According to r2SCAN+rVV10, a Ti atom (bonded to 4 O) of gaseous tetramethoxotitanium (Ti(OMe)4) (gas phase, single molecule) has a bond length Ti-O of 1.80 Å.